Computed values

We ran ωB97X-D3(BJ) on gaseous Ta(SiH3)Cl4⁻ (doublet, anion of: tetrachloro(silyl)tantalum) and found that its largest chlorine–tantalum–silicon bond angle is 111 deg. When gaseous Ta(SiMe3)Cl4 (name: tetrachloro(trimethylsilyl)tantalum) is calculated with ωB97X-D3(BJ), the largest chlorine–tantalum–silicon bond angle is 114 deg. When gaseous Ta(SiCl3)Cl4 (name: tetrachloro(trichlorosilyl)tantalum) is calculated with ωB97X-D3(BJ), the largest chlorine–tantalum–silicon bond angle is 127 deg.